r2SCAN run on trigonal Li₂ZnS₂ (No. 156) finished: net magnetization = 0.0 μB per atom
r²SCAN+rVV10 run on hexagonal RaAgAs (No. 194) finished: net magnetization = 0.0 μB per atom
r²SCAN+rVV10 run on PbGeTeO6 (P312) finished: net magnetization = 0.0 μB per atom
r2SCAN run on LaCu2Si2 (I4/mmm) finished: net magnetization = 0.0 μB per atom
PBEsol run on reedmergnerite (NaSi₃BO₈) finished: net magnetization = 0.0 μB per atom
r2SCAN run on tetragonal ZrOSe (No. 129) finished: net magnetization = 0.0 μB per atom
r2SCAN run on Tb2Al3C3H2 (R3m) (remark: 4f moments left out) finished: net magnetization = 0.0 μB per atom
r2SCAN run on tetragonal SmNi₂Si₂ (No. 139) (remark: 4f moments left out) finished: net magnetization = 0.0 μB per atom